Co4LaP4Y (C2/m), treated as non-magnetic by PBE → unit cell dimension a 10.38 angstrom, b-axis lattice constant 3.874 angstrom, lattice parameter c 7.755 angstrom, D_calc 6.746 g cm⁻³, average nearest-neighbor distance 2.385 angstrom
YAlN2 (R3m) by HSE06 → calculated minimum direct band gap 3.421 eV